Computed values

Q: What does LAK on r2SCAN geometries give for an O atom (bonded to 1 In, 2 Ga and 1 Zn; 2.71 Å from the defect) at an O vacancy holding one H (charge -1; as H on metal; the missing O was bonded to 1 In, 1 Ga and 1 Zn; nearest metals In at 1.7 Å, Ga at 1.8 Å, Zn at 2.1 Å, Zn at 2.8 Å and Ga at 3.1 Å) in a-InGaZnO4 (cooling rate 3 K/ps) (remark: such values missed their lab check; a learned potential made the glass; metals trap two of the electrons, and in HSE06 such forms are almost never as stable as charge +1)?
A: The quadrupole coupling C_Q of ¹⁷O is -4.53 MHz.